At the HSE06 level, a (001)-oriented PtSrH4 surface (#71) (t_film = 7.0 Å) shows a separation of the film's two opposite outermost atomic planes of 5.970 angstrom and a shortest interatomic distance of 1.633 angstrom. At the HSE06 level, a (10-10)-oriented FeMg2BaH8 surface (#164) (t_film = 11.7 Å) shows a separation of the film's two opposite outermost atomic planes of 10.61 angstrom and a shortest interatomic distance of 1.568 angstrom. At the HSE06 level, a (111)-oriented OsBa2H6 surface (#225) (t_film = 13.8 Å) shows a separation of the film's two opposite outermost atomic planes of 11.49 angstrom and a shortest interatomic distance of 1.736 angstrom. According to r²SCAN, a (001)-oriented K5HBr4 surface (#139) (t_film = 16.0 Å) has a separation of the film's two opposite outermost atomic planes of 12.83 angstrom and a shortest interatomic distance of 3.008 angstrom. At the PBEsol level, a (001)-oriented Cr2CoSe4 surface (#12) (t_film = 5.4 Å) shows a separation of the film's two opposite outermost atomic planes of 4.263 angstrom. According to HSE06, a (100)-oriented KBH4 surface (#137) (t_film = 4.6 Å) has a separation of the film's two opposite outermost atomic planes of 4.010 angstrom and a shortest interatomic distance of 1.221 angstrom. At the PBEsol level, the (010) surface of HNiOCl (R3m) (9.7 Å film) shows a separation of the film's two opposite outermost atomic planes of 8.830 angstrom and a shortest interatomic distance of 0.979 angstrom. At the PBEsol level, the (001) surface of HoAu2 (I4/mmm) (9.0 Å film) shows a separation of the film's two opposite outermost atomic planes of 7.487 angstrom and a shortest interatomic distance of 2.959 angstrom. At the HSE06 level, a (100)-oriented SrLi2AsH surface (#63) (t_film = 8.4 Å) shows a separation of the film's two opposite outermost atomic planes of 6.410 angstrom and a shortest interatomic distance of 1.806 angstrom. According to r²SCAN, the (10-10) surface of Li4BaBi2 (R-3m) (7.0 Å film) (remark: doubtful: the cells may differ in a second way, such as a distortion that only some of them made, so their differences needn't come from the stated change) has a separation of the film's two opposite outermost atomic planes of 7.017 angstrom. At the r²SCAN level, a (11-20)-oriented Al4CuAg surface (#156) (t_film = 5.7 Å) shows a separation of the film's two opposite outermost atomic planes of 4.299 angstrom and a shortest interatomic distance of 2.410 angstrom. At the PBEsol level, a (11-20)-oriented FeNaH3 surface (#194) (t_film = 7.5 Å) shows a separation of the film's two opposite outermost atomic planes of 7.120 angstrom and a shortest interatomic distance of 1.671 angstrom. At the PBEsol level, a (100)-oriented TiCeGe surface (#129) (t_film = 10.0 Å) (remark: doubtful) shows a separation of the film's two opposite outermost atomic planes of 8.044 angstrom. According to HSE06, the (100) surface of Cd5OS4 (I-4m2) (6.1 Å film) (remark: doubtful: the cells may differ in a second way, such as a distortion that only some of them made, so their differences needn't come from the stated change) has a separation of the film's two opposite outermost atomic planes of 4.586 angstrom. According to HSE06, the (010) surface of AgH3NBr (P21/m) (5.9 Å film) has a separation of the film's two opposite outermost atomic planes of 4.906 angstrom and a shortest interatomic distance of 1.012 angstrom. At the r²SCAN level, the (100) surface of K2HOBr (P21/m) (6.3 Å film) shows a separation of the film's two opposite outermost atomic planes of 3.857 angstrom and a shortest interatomic distance of 0.971 angstrom. According to HSE06, a (100)-oriented PdRb2H4 surface (#139) (t_film = 12.0 Å) has a separation of the film's two opposite outermost atomic planes of 11.14 angstrom and a shortest interatomic distance of 1.627 angstrom. According to HSE06, a (110)-oriented KCsSiH6 surface (#216) (t_film = 5.7 Å) has a separation of the film's two opposite outermost atomic planes of 4.718 angstrom and a shortest interatomic distance of 1.587 angstrom. According to HSE06, a (0001)-oriented hexagonal LaH3O3 surface (t_film = 3.8 Å) has a separation of the film's two opposite outermost atomic planes of 4.073 angstrom and a shortest interatomic distance of 0.956 angstrom. At the PBEsol level, a (110)-oriented HoOH surface (#216) (t_film = 3.7 Å) shows a separation of the film's two opposite outermost atomic planes of 2.207 angstrom and a shortest interatomic distance of 2.102 angstrom. According to HSE06, a (110)-oriented RhLiNa2H6 surface (#225) (t_film = 7.6 Å) has a separation of the film's two opposite outermost atomic planes of 7.496 angstrom and a shortest interatomic distance of 1.612 angstrom. According to r²SCAN, a (100)-oriented AlAg2BaSe4 surface (#23) (t_film = 10.4 Å) (remark: doubtful: a label or description may not fit the structure that was computed) has a separation of the film's two opposite outermost atomic planes of 9.862 angstrom. According to r²SCAN, a (010)-oriented β-SrHN surface (t_film = 9.7 Å) has a separation of the film's two opposite outermost atomic planes of 8.991 angstrom and a shortest interatomic distance of 1.027 angstrom. At the r²SCAN level, a (100)-oriented Rh4Cr3 surface (#139) (t_film = 6.6 Å) (remark: doubtful) shows a separation of the film's two opposite outermost atomic planes of 5.274 angstrom.